The (001) surface of Fe13Si2 [C2/m] (14.0 Å slab) was studied in r2SCAN meta-GGA, where its total magnetic moment per atom equals 2.30 μB per atom.

The (11-20) surface of MgSnCoF6 [P312] (5.3 Å slab) was studied in r2SCAN meta-GGA, where its total magnetic moment per atom equals 0.33 μB per atom.

Within HISS, the (100) surface of Mn3Ga2Al2 [C2/m] (8.1 Å film) is found to have a total magnetic moment per atom of 1.64 μB per atom.

VCrFe [P4/nmm] was studied in TM, where its total magnetic moment per atom equals 0.47 μB per atom.

Within vdW-DF2, Ni5O8 [C2/m] (remark: not the ground state) is found to have a total magnetic moment per atom of 0.29 μB per atom.

La2NiTiO6 [P21/c] was studied in optPBE-vdW, where its total magnetic moment per atom equals 0.20 μB per atom.

NaLiMnI2Br2 [C2] was studied in r2SCAN meta-GGA, where its total magnetic moment per atom equals 0.71 μB per atom.

Within SCAN+rVV10, MgMn2F6 [R-3] is found to have a total magnetic moment per atom of 1.11 μB per atom.

Within HSE06 hybrid DFT, Tl2MnSnBr6 [R-3] is found to have a total magnetic moment per atom of 0.50 μB per atom.

Within PBEsol+U+SOC, Cs2MnI6 [Fm-3m] is found to have a total magnetic moment per atom of 0.39 μB per atom.

Within HSE06 hybrid DFT, the (010) surface of Ti4FeNi [Cmmm] (14.3 Å slab) is found to have a total magnetic moment per atom of 0.43 μB per atom.

A 2D sheet of Li2ReBr6 [P-31m] (1-layer) was studied in HSE06 hybrid DFT (remark: not the ground state), where its total magnetic moment per atom equals 0.33 μB per atom.

The (100) surface of FeCoPt [I4mm] (5.3 Å film) was studied in HSE12s, where its total magnetic moment per atom equals 2.08 μB per atom.

The (0001) surface of Fe3As [P63/mmc] (4.2 Å slab) was studied in HSE06 hybrid DFT, where its total magnetic moment per atom equals 2.42 μB per atom.

Within OFR2, TaMnRuGa [F-43m] is found to have a total magnetic moment per atom of 0.23 μB per atom.

Within BEEF-vdW, the (001) surface of ferberite (iron tungstate) [P2/c] (4.9 Å slab) is found to have a total magnetic moment per atom of 0.67 μB per atom.

Within LDA (VWN), EuCu2Si2 [I4/mmm] is found to have a total magnetic moment per atom of 1.33 μB per atom.

Within r2SCAN meta-GGA, Fe4Pt4Pd2MnNi5 [P2/m] is found to have a total magnetic moment per atom of 1.47 μB per atom.

Within HSE06 hybrid DFT, Cs2IrBr5 [P4/mmm] is found to have a total magnetic moment per atom of 0.00 μB per atom.

A (100) slab of BaMnFeP2 (approximately 8 Å thick, with V on the outermost Mn sites) was studied in GGA-PBEsol, where its total magnetic moment per atom equals 0.61 μB per atom.

Within HSE06 hybrid DFT, Mg3Mn2SnBr18 [P-1] is found to have a total magnetic moment per atom of 0.25 μB per atom.

Y2MnGa3 [P63/mmc] was studied in r2SCAN+rVV10, where its total magnetic moment per atom equals 0.57 μB per atom.

Within GGA-PBEsol, the (0001) surface of Rh7Ni2 [P-31m] (12.8 Å slab) is found to have a total magnetic moment per atom of 0.28 μB per atom.

Within r2SCAN meta-GGA, the (010) surface of NaMn3O6 [C2/m] (16.9 Å slab) is found to have a total magnetic moment per atom of 0.91 μB per atom.

The (100) surface of Sc4Ru3Fe [I4/mmm] (4.5 Å slab) was studied in GGA-PBEsol, where its total magnetic moment per atom equals 0.39 μB per atom.

A (010) slab of CrPt5 (approximately 12 Å thick, with Au on the outermost Pt sites) was studied in GGA-PBEsol, where its total magnetic moment per atom equals 0.53 μB per atom.

Nb2MnIr3 [P2/m] was studied in HSE06 hybrid DFT, where its total magnetic moment per atom equals 0.36 μB per atom.

Within r2SCAN meta-GGA, the (100) surface of PdCrO4 [I41md] (9.5 Å slab) is found to have a total magnetic moment per atom of 0.22 μB per atom.

Within GGA-PBEsol, the (100) surface of ErMn2Si2 [I4/mmm] (7.7 Å film) is found to have a total magnetic moment per atom of 1.32 μB per atom.

HoSI [Pmmn] was studied in rVV10+SOC, where its total magnetic moment per atom equals 1.26 μB per atom.

Within GGA-PBEsol, the (101) surface of V5RuFe4 [P4/mmm] (8.5 Å slab) (remark: doubtful) is found to have a total magnetic moment per atom of 0.14 μB per atom.

Within vdW-DF-C09, HfZrMoO6 [Cm] is found to have a total magnetic moment per atom of 0.22 μB per atom.